Simulation summary

r2SCAN run on α-cristobalite germanium oxide in #92 finished: mean Bader charge (Ge) = 2.55 e, mean Bader charge (O) = -1.27 e
r2SCAN run on hexagonal Cu3 Eu1 Ni2 in #191 finished: mean Bader charge (Eu) = 1.32 e, mean Bader charge (Ni) = -0.32 e, mean Bader charge (Cu) = -0.23 e
r2SCAN run on monoclinic Ga1 Pd6 Pt3 in #11 finished: mean Bader charge (Pd) = -0.04 e, mean Bader charge (Pt) = -0.17 e, mean Bader charge (Ga) = 0.74 e
r2SCAN+rVV10 run on trigonal As1 Ca1 Cl6 K1 in #149 finished: mean Bader charge (K) = 0.87 e, mean Bader charge (Ca) = 1.59 e, mean Bader charge (As) = 1.38 e, mean Bader charge (Cl) = -0.64 e